Simulation summary

| Compound | Space group | System | Theory | Result |
|---|---|---|---|---|
| Ag2In2S5Zn | C222_1 | - | r²SCAN+rVV10 | shear modulus G 16 GPa; modulus of elasticity 46 GPa |
| Ir3NiSi2 | P-4m2 | interstitial N | DFT-r2SCAN | binding energy Eb of one inserted N atom -1.59 eV; volume occupied by a single inserted N atom 9.4 Å^3; M_tot(host cell + one N atom) − M_tot(host cell) 0.00 μ_B |
| FeMn2 | I4/mmm | (001) surface | DFT-r2SCAN | surface energy γ 1.8 J/m^2 |
| NiAs-type VP | P63/mmc | no spin | r²SCAN+rVV10 | shear modulus G 117 GPa; modulus of elasticity 289 GPa |
| LaMg4Ni2 | P4_2/mnm | (211) surface | RPBE | ΔE_H (RPBE) -0.56 eV; ΔE_S (RPBE) -2.35 eV; RPBE adsorption energy of H relative to that of S 1.79 eV |
| O6VW2 | P4_2/mnm | - | DFT-r2SCAN | density 8.81 g/cm³; formation energy ΔEcp relative to the most competing phases 20 meV/atom; E_coh per atom 6.49 eV per atom; total DOS at the Fermi energy 0.08 per eV per atom |
| NOs2Zr4 | Fd-3m | (211) surface | DFT-r2SCAN | surface energy γ 2.3 J/m^2 |
| GeIn2Se | I-42d | - | HSE06+D3 | total magnetic moment per atom 0.0 Bohr magnetons per atom |